formula  symmetry  case  functional  remark  substitutional energy [eV]
MgZnO2  Pmc21  N substituting for O (next to 3 Mg and 1 Zn), 1 in 16  SevenNet-0 (machine-learned potential)  -  5.15
TaNbSn4  I4/mcm  Pb substituting for Sn, 1 in 16  r2SCAN+SOC  -  0.42
CoSr2O2Br2  I4/mmm, no. 139  Cl(O) center, 1 in 10  LDA  doubtful: it includes the strain energy of another functional's geometry  2.57
CdMg3O4  Pmn2_1, no. 31  Ga(Mg) center (site 1 of 2), 1 in 12  r2SCAN-L  doubtful: it includes the strain energy of another functional's geometry  2.43
Mn2Cr3V3  Pmmm, no. 47  Co(Cr) center (next to 2 Cr and 6 V), 1 in 12  r²SCAN  doubtful: the cells may be in different spin or electronic states, so their differences needn't come from the stated change  -3.71
Co4Mo4GeSi3  C2, no. 5  Ga(Si) center (site 1 of 2), 1 in 9  r2SCAN+SOC  doubtful: it includes the strain energy of another functional's geometry  0.85
Al2GaIn3As6  Cm, no. 8  Pb(In) center (site 2 of 3), 1 in 9  AM05  doubtful: it includes the strain energy of another functional's geometry  1.26
SiSe2  P2_1/c, no. 14  Re(Si) center (site 2 of 2), 1 in 8  MACE-MPA-0+D3(BJ) (machine-learned potential)  -  2.09
cubic perovskite MoBaO3  Pm-3m, no. 221  Si(Mo) center, 1 in 8  PET-OMAD-S (machine-learned potential)  -  -0.61
Ti5S4  I4/m  Cl substituting for S, 1 in 12  MACE-MPA-0 (machine-learned potential)  -  1.45
Pb2MgSe3  P-3m1, no. 164  Br(Se) center (site 3 of 4), 1 in 18  r²SCAN  -  0.15
CuPt2S4  P2/m, no. 10  Pd(Cu) center, 1 in 4  r²SCAN  -  0.62